DFT results

r2SCAN meta-GGA run on Zn-doped Σ3 (112)[11̄0] symmetric tilt grain boundary in bcc W, one impurity atom per 0.74 nm² (remark: this method missed its lab check) finished: lowest segregation energy, referenced to a substitutional site in bulk W (negative values favour segregation) = -0.34 eV